Computed values

## orthorhombic Mn6V5Ge (space group Cmmm)
r2SCAN+rVV10 results
remark: doubtful
total magnetic moment per atom: 0.43 μ_B/atom

## rhombohedral Bi2Te3 (space group R-3m), free-standing 2D crystal, 3 layers
r2SCAN+D3(BJ) results
ionization potential (IP): 5.20 eV
expt.: Bi2Te3 (R-3m): ionisation energy 5.3 eV (photoemission threshold)